{"formula": "Pd₂Cu₂InSn", "sg": "I4mm", "xc": "DFT-HSE06", "formation energy from the elements [eV/atom]": -0.36}
{"formula": "Mg₂CdZn₃Te₆", "sg": "P3m1", "xc": "DFT (LDA)", "formation energy from the elements [eV/atom]": -0.53}
{"formula": "Ir2CoNiCu2Al6", "sg": "I4mm", "xc": "SevenNet-l3i5 (machine-learned potential)", "formation energy from the elements [eV/atom]": -0.63}
{"formula": "ordered InP₀.₄As₀.₂Sb₀.₄", "sg": "R3m", "xc": "vdW-DF3-opt2", "remark": "doubtful: it includes the strain energy of another functional's geometry", "formation energy from the elements [eV/atom]": -0.10}
{"formula": "Cu₂CdSiSe₃Te", "sg": "Cm", "xc": "WC", "formation energy from the elements [eV/atom]": -0.23}
{"formula": "PbHg₂MgTe₂S₂", "sg": "C2", "xc": "DFT-r2SCAN", "formation energy from the elements [eV/atom]": -0.50}
{"formula": "Cu₂ZnSnSe₂S₂", "sg": "Cmm2", "xc": "DFT-HSE06", "formation energy from the elements [eV/atom]": -0.55}
{"formula": "YCu2Al3", "sg": "P6/mmm", "xc": "r²SCAN+SOC", "formation energy from the elements [eV/atom]": -0.49}
{"formula": "CsLiSnBr5Cl", "sg": "P1", "xc": "r²SCAN+D3(BJ)", "formation energy from the elements [eV/atom]": -1.50}
{"formula": "Y₂Cu₃In", "sg": "Cm", "xc": "DFT-HSE06", "remark": "doubtful: it includes the strain energy of another functional's geometry", "formation energy from the elements [eV/atom]": -0.33}
{"formula": "LaYSiSe", "sg": "R3m", "xc": "DFT-r2SCAN", "formation energy from the elements [eV/atom]": -1.53}
{"formula": "CsRbLi₂ZrSe₄", "sg": "P2", "xc": "optB86b-vdW", "remark": "doubtful: it includes the strain energy of another functional's geometry", "formation energy from the elements [eV/atom]": -1.35}
{"formula": "GaPbO₃", "sg": "P3̄1m", "xc": "DFT-r2SCAN", "formation energy from the elements [eV/atom]": -1.42}
{"formula": "aluminum vanadate", "sg": "F4̄3m", "xc": "r²SCAN+D3(BJ)-ATM", "formation energy from the elements [eV/atom]": -2.79}
{"formula": "Sn3Ge3Si2", "sg": "P3m1", "xc": "DFT-HSE06", "formation energy from the elements [eV/atom]": 0.10}
{"formula": "HfW₂Si₆", "sg": "C222", "xc": "DFT-HSE06", "formation energy from the elements [eV/atom]": -0.35}
{"formula": "ordered Ga₀.₅Al₀.₅Sb", "sg": "Pmn2₁", "xc": "r²SCAN+D4+SOC", "remark": "doubtful: it includes the strain energy of another functional's geometry", "formation energy from the elements [eV/atom]": -0.21}
{"formula": "Cd3HgS2Te2", "sg": "R3m", "xc": "DFT-PBEsol", "formation energy from the elements [eV/atom]": -0.39}
{"formula": "CuIn₂AsTe₂", "sg": "I4̄m2", "xc": "DFT (LDA)", "formation energy from the elements [eV/atom]": -0.21}
{"formula": "Zn6MgS6Se", "sg": "R3m", "xc": "r²SCAN+rVV10", "formation energy from the elements [eV/atom]": -1.08}
{"formula": "Nb₂Al₃", "sg": "Fdd2", "xc": "MS2", "remark": "doubtful: it includes the strain energy of another functional's geometry", "formation energy from the elements [eV/atom]": -0.34}
{"formula": "Al₂ScPd₃", "sg": "P4/mmm", "xc": "DFT-PBEsol", "formation energy from the elements [eV/atom]": -0.90}
{"formula": "Y₂PTe", "sg": "R3̄m", "xc": "PET-MAD-S 1.6 (machine-learned potential)", "formation energy from the elements [eV/atom]": -1.81}
{"formula": "Y₂Pt₂Cu", "sg": "Immm", "xc": "DFT-HSE06", "formation energy from the elements [eV/atom]": -1.09}